Calculated properties

SnFr2Cl4 (I4/mmm, no. 139), fixed Fr2GeCl4 cell / r2SCAN (remark: doubtful) / lowest zone-center optical phonon frequency (negative if imaginary) 31.27 cm⁻¹ / relative permittivity εr (electronic contribution, averaged over directions) 4.304 / long-wavelength index of refraction (isotropic average) 2.075